Computed values

Task: estimate the AM05+U+SOC result for LaCu$_{2}$Ga$_{2}$ intermetallic [P4/nmm, tetragonal] (lattice fixed to that of SrCu$_{2}$Ga$_{2}$).
Answer: computed band gap E$_{g}$ 0.0 eV

Q: What does TASK give for Bi$_{2}$InSbTe$_{6}$ [Pm, monoclinic]?
A: The computed band gap E$_{g}$ is 0.5 eV.